* Cs2NaTiCl6, (110)-oriented film, roughly 11 angstroms thick: HSE06 net magnetic moment 0.10 μB/atom
* ZrTaNbMoS8 (Pmm2): HSE06+D3(BJ) net magnetic moment 0.06 μB/atom
* Y2Cr2CSi2 (No. 12), (100) surface plane, 12.8 Å thick: r²SCAN (remark: doubtful) net magnetic moment 0.44 μB/atom
* Mn3Sb2 (No. 166), (10-11) surface plane, 9.0 Å thick: r²SCAN net magnetic moment 2.26 μB/atom
* YbFe4Ge2 (No. 136): HSE03 net magnetic moment 1.54 μB/atom
* Fe5Co6Ga (Immm), (001) surface, 6.0 Å film: PBEsol net magnetic moment 1.90 μB/atom
* La2Fe3 (No. 164), (10-10) surface plane, 3.5 Å thick: PBEsol net magnetic moment 1.02 μB/atom
* HfVSe3Te (No. 8), two-dimensional (2D) nanosheet, 1-layer slab: r²SCAN+D3(BJ) net magnetic moment 0.23 μB/atom
* AuCoO2 (No. 166), (11-20) surface plane, 7.2 Å thick: HISS net magnetic moment 0.40 μB/atom
* NiGaF6 (R-3): BEEF-vdW net magnetic moment 0.12 μB/atom
* MoMn2Ga (Fm-3m), (110) surface, 4.1 Å film: BEEF-vdW (remark: doubtful) net magnetic moment 1.31 μB/atom
* double perovskite In2MnNiO6: PBEsol net magnetic moment 0.50 μB/atom
* Rb2NaMnO4 (P21/m), (010) surface, 14.9 Å film: r²SCAN net magnetic moment 0.25 μB/atom
* CoPtCuAl5, (110)-oriented film, roughly 8 angstroms thick: HSE06 net magnetic moment 0.15 μB/atom
* NiGeO3 (No. 148), (0001) surface plane, 9.1 Å thick: N12 net magnetic moment 0.40 μB/atom
* GdAlO3 perovskite, (100) surface plane, 10.6 Å thick: PBEsol net magnetic moment 1.40 μB/atom
* Pt4Pd5Zn4, (110) film, about 14 Å thick (on the ordered crystal's own axes), with Ir for the outermost Pt: HISS net magnetic moment 0.18 μB/atom
* MnNi4Si6 (No. 121): WC net magnetic moment 0.33 μB/atom
* SrCrF6 (No. 166): r²SCAN net magnetic moment 0.25 μB/atom
* Fe3Pt2Ni (No. 123): LDA net magnetic moment 1.60 μB/atom
* Ti5Zn4Al (No. 123): HISS (remark: doubtful) net magnetic moment 0.50 μB/atom
* LiAgPbMnCl6 (R3): BEEF-vdW net magnetic moment 0.50 μB/atom
* Co2Ag (No. 164), (10-10) surface plane, 4.5 Å thick: HISS net magnetic moment 1.41 μB/atom
* LiUN2 (No. 141): r²SCAN net magnetic moment 0.25 μB/atom
* NpNi2Ge2 (No. 139), (100) surface plane, 4.0 Å thick: HSE06 (remark: not the ground state) net magnetic moment 0.85 μB/atom
* PdNi5 (P-62m), (10-10) surface, 7.5 Å film: LDA net magnetic moment 0.67 μB/atom
* Mn2PtNi9 (No. 164), (0001) surface plane, 12.3 Å thick: PBEsol net magnetic moment 1.09 μB/atom
* Fe3Pt2Pd (No. 10), (001) surface plane, 6.5 Å thick: PBEsol+SOC net magnetic moment 1.69 μB/atom
* Ir5Co (No. 189), (10-10) surface plane, 16.1 Å thick: rMS-RPBEl (remark: not the ground state) net magnetic moment 0.33 μB/atom
* NaFeGe2O6 (No. 15), (001) surface plane, 7.9 Å thick: MS1 (remark: not the ground state) net magnetic moment 0.50 μB/atom
* RuFeSi (Cmcm), (100) surface, 5.7 Å film: LDA net magnetic moment 0.77 μB/atom
* Mn3Cr8Si5 (No. 221): LDA (remark: doubtful) net magnetic moment 0.03 μB/atom